Computed values

TiWSi4 in F222 by PET-MAD-S 1.6 (machine-learned potential) -> arithmetic mean of the Voigt and Reuss shear moduli 136.1 GPa, VRH Young's modulus 323.2 GPa
trigonal SnZrS4 in P-3m1, no. 164 by PBE+D3(BJ) -> arithmetic mean of the Voigt and Reuss shear moduli 25.04 GPa, VRH Young's modulus 61.45 GPa, single-crystal elastic constant C11 132.4 GPa, single-crystal elastic constant C12 30.21 GPa, single-crystal elastic constant C13 10.62 GPa